First-principles data

[transition-state theory on r2SCAN+rVV10 (no better than guessing on published processes)] bare Ru(0001) versus amorphous SiO2 with 4.1 OH per nm², initial uptake of (ethylcyclopentadienyl)(pyrrolyl)ruthenium with no inhibitor, precursor at 10 Pa (remark: this method missed its lab check on sticking probabilities; first steps on ideal surfaces, not a film's selectivity; one patch of a glass that a learned potential made; the slab has a lower form; this approach missed its lab check on selectivity; uptake on Ru(0001) may be too high; uptake on SiO2 is rough): log10 of the uptake rate ratio of Ru(0001) to SiO2 at 250 °C = 5.8, log10 of the uptake rate ratio of Ru(0001) to SiO2 at 350 °C = 4.9
[ωB97M-V//ωB97X-D3(BJ)] loss of SiH3O from InCl2(OSiH3) to give InCl2 in the gas phase (remark: not checked against measurements): dissociation energy at 0 K = 3.65 eV